Simulation summary

tetragonal Sb3Ga2N5 (space group I-4m2) by GGA-PBEsol → computed energy gap 0.00 eV
Ga3In4As4Sb3 (space group R3m), +1% biaxial strain in the (0001) plane by DFT-LDA → computed energy gap 0.00 eV
Pb2HfSnO6 (space group P4/mmm) by GGA-PBEsol → computed energy gap 2.41 eV
D0a TaNi3, uniaxial [100] strain of +2% by HSE → computed energy gap 0.00 eV
cubic NbRhCo4 (space group F-43m), noncoplanar tetrahedral spin state by GGA-PBEsol → computed energy gap 0.00 eV
rhombohedral Ti3CrB4 (space group R-3m), using the Ti3CrC4 cell parameters by r²SCAN → computed energy gap 0.00 eV
Ag6Bi2SC4O16 (space group Fd-3), on the lattice of Na6Bi2SC4O16 by GGA-PBEsol → computed energy gap 0.00 eV
2H-WTe2, under uniaxial strain of +1.5% in the [11-20] direction, other dimensions fixed by MN12-SX → computed energy gap 1.26 eV; vs experiment: WTe2 (1T', 6-layer polytype): band gap = 0.06 eV (quantum spin Hall monolayer on bilayer graphene/6H-SiC, scanning tunneling spectroscopy)